First-principles data

Zn4SeS3 (P-43m), interstitial Mn, an ordered alloy; r2SCAN with HSE06 band edges (remark: a lower state may be missing); highest stable charge: 2 e
ordered Ga<sub>0.75</sub>Al<sub>0.25</sub>P (P-43m), C-for-Ga substitution (C<sub>Ga</sub>), an ordered alloy; DD-RSH-CAM (remark: a further charge may be stable; this method missed its lab check); highest stable charge: 1 e; lowest stable charge: -1 e
Pb<sub>2</sub>ZrTiO<sub>6</sub> (R3m), Ag-for-Pb substitution (Ag<sub>Pb</sub>), on the 3a site with 9 O neighbours at a mean 2.77 Å; HSE06 (remark: a charge may not be stable); highest stable charge: 1 e; lowest stable charge: -2 e
ordered Hf<sub>0.5</sub>Zr<sub>0.5</sub>O<sub>2</sub> (P-1), In-for-Hf substitution (In<sub>Hf</sub>), an ordered alloy; DD-RSH-CAM (remark: a further charge may be stable; this method missed its lab check); highest stable charge: 1 e
BiSbTe<sub>3</sub> (P2/m), Li-for-Sb substitution (Li<sub>Sb</sub>), an ordered alloy; r2SCAN+rVV10 with HSE06 band edges (remark: a further charge may be stable; this method missed its lab check); highest stable charge: 0.00 e; lowest stable charge: -2 e
2H-MoTe<sub>2</sub> (P6<sub>3</sub>/mmc), Cr interstitial defect (Cr<sub>i</sub>); HSE06 (remark: a lower state may be missing; this method missed its lab check); highest stable charge: 2 e; lowest stable charge: -1 e
rhombohedral YOF (R-3m), Pb on Y's site; r2SCAN with HSE06 band edges (remark: this method missed its lab check); highest stable charge: 1 e; lowest stable charge: -1 e
GaAlSb2 (P-4m2), Rh on Al's site, an ordered alloy; DD-RSH-CAM (remark: a lower state may be missing); highest stable charge: 1 e
normal spinel MgAl<sub>2</sub>O<sub>4</sub>, Ce-for-Al substitution (Ce<sub>Al</sub>); HSE06 (remark: not checked against measurements); highest stable charge: 1 e
ordered Ga<sub>0.875</sub>Al<sub>0.125</sub>As (F-43m), Rh-for-Al substitution (Rh<sub>Al</sub>), an ordered alloy; HSE06 (remark: a lower state may be missing); highest stable charge: 1 e
ordered GeSe<sub>0.25</sub>S<sub>0.75</sub> (P-1), Cu interstitial defect (Cu<sub>i</sub>), an ordered alloy; DD-RSH-CAM (remark: a lower state may be missing; this method missed its lab check); highest stable charge: 1 e; lowest stable charge: -1 e
galena (PbS) (Fm-3m), Sn-for-S substitution (Sn<sub>S</sub>); HSE06 (remark: a further charge may be stable; this method missed its lab check); highest stable charge: 4 e
ordered Mg<sub>0.5</sub>Zn<sub>0.5</sub>Se (P-4m2), In-for-Zn substitution (In<sub>Zn</sub>), an ordered alloy; r2SCAN+rVV10 with HSE06 band edges (remark: a further charge may be stable; this method missed its lab check); highest stable charge: 1 e; lowest stable charge: 0.00 e
MgZn3Se4 (P-43m), Si on Mg's site, an ordered alloy; HSE06; highest stable charge: 2 e; lowest stable charge: 0.00 e
cubic Dy2O3, substitutional Ni impurity at the Dy site, substitutional site 8a, coordination number 6 with O ligands, mean bond length at the site 2.28 Å; r2SCAN with HSE06 band edges (remark: a further charge may be stable; this method missed its lab check); highest stable charge: 1 e; lowest stable charge: -3 e
rhombohedral Bi<sub>2</sub>Te<sub>3</sub>, Re-for-Bi substitution (Re<sub>Bi</sub>); HSE06 (remark: this method missed its lab check); highest stable charge: 1 e; lowest stable charge: 0.00 e